Calculated properties

Formula, Case, Functional, Remark, Activation barrier from the adsorbed reactant [eV], Energy of the transition state relative to the gas-phase reactant [eV], "Energy of the transition state less that on the clean surface, both relative to the gas [eV]"
the reaction Ru(CH3)Cp(CO)2* → Ru(CH3)Cp(CO)* + CO* on Ru(0001) precovered with 10.1 H per nm², 1.59 nm² cell, rev-vdW-DF2, this method missed its lab check on clean surfaces' barriers; the search may have missed a lower arrangement of the layer, 0.26, -2.24, 0.40